Calculated properties

Crystal	Theory	Remark	Result
single Al adatom at a B-type step on Al(111) with Zn in every other edge site	transition-state theory on PBEsol with r²SCAN+rVV10's prefactor	the same calculation in r2SCAN+rVV10 missed its lab check on barriers; the adatom is metastable, as it's lower once it enters or rearranges the surface; the added element's arrangement is assumed	rate constant k(25 °C) per path for terrace hops 4.9e+10 s⁻¹; rate constant k(100 °C) per path for terrace hops 1.1e+11 s⁻¹
isolated Au adatom at the B-type step (triangular microfacet) on Ag(111)	transition-state theory on PBEsol with r²SCAN+rVV10's prefactor	the same calculation in r2SCAN+rVV10 missed its lab check on barriers; only a scale, as the barrier is under 3 kT	rate constant k(100 °C) per path for terrace hops 8.3e+10 s⁻¹; rate constant k(250 °C) per path for terrace hops 1.8e+11 s⁻¹; rate constant k(400 °C) per path for terrace hops 2.7e+11 s⁻¹
isolated Ni adatom at the B-type step (triangular microfacet) on Rh(111)	transition-state theory on RPBE with PBEsol's prefactor	the same calculation in r2SCAN+rVV10 missed its lab check on barriers	rate constant k(25 °C) per path for terrace hops 5.3e+09 s⁻¹; rate constant k(100 °C) per path for terrace hops 1.8e+10 s⁻¹; rate constant k(250 °C) per path for terrace hops 7.4e+10 s⁻¹
a single Ni adatom at an A step (with a square microfacet) of Ti(0001)	transition-state theory on r²SCAN+rVV10 with PBEsol's prefactor	this method missed its lab check on barriers	rate constant k(25 °C) per path for terrace hops 4.2e+10 s⁻¹; rate constant k(100 °C) per path for terrace hops 9.8e+10 s⁻¹
one Cr adatom at the A step of Pd(111), the step with a square microfacet	transition-state theory on r²SCAN+rVV10 with PBEsol's prefactor	this method missed its lab check on barriers; the slab's magnetism may be an artefact	rate constant k(25 °C) per path for terrace hops 8.8e+10 s⁻¹
isolated Mo adatom at the B-type step (triangular microfacet) on Re(0001)	transition-state theory on RPBE with r²SCAN+rVV10's prefactor	the same calculation in r2SCAN+rVV10 missed its lab check on barriers	rate constant k(25 °C) per path for terrace hops 1.5e+07 s⁻¹; rate constant k(100 °C) per path for terrace hops 1.7e+08 s⁻¹; rate constant k(250 °C) per path for terrace hops 2.6e+09 s⁻¹; rate constant k(400 °C) per path for terrace hops 1.2e+10 s⁻¹